First-principles data

Within DFT-HSE06, InP (remark: or more) is found to have a least vertical distance from the electrons' band to the next, near its edge, in HSE06 of 3 eV.
Within DFT-HSE06, BiNaSe2 (P4_12_12) (carriers: electrons) is found to have a least vertical distance from the electrons' band to the next, near its edge, in HSE06 of 0.00 eV and a least vertical distance from the electrons' band to the next, near its edge, in HSE06, up to 5 eV of 0.00 eV.
TlAlF6 (Fm-3m) was studied in DFT-HSE06 (remark: or more), where its least vertical distance from the electrons' band to the next, near its edge, in HSE06 equals 3 eV and its least vertical distance from the electrons' band to the next, near its edge, in HSE06, up to 5 eV equals 5.00 eV.
PbTlF3 (Pnma) (carriers: both) was studied in DFT-HSE06, where its least vertical distance from the electrons' band to the next, near its edge, in HSE06 equals 0.00 eV, its least vertical distance from the electrons' band to the next, near its edge, in HSE06, up to 5 eV equals 0.00 eV, its hole mass in HSE06, in the lightest direction equals 0.56 mₑ, its hole mass in HSE06, in the heaviest direction equals 0.57 mₑ, its density-of-states mass of the holes in HSE06 equals 0.55 mₑ and its assured density-of-states mass of the holes in HSE06 equals 0.55 mₑ.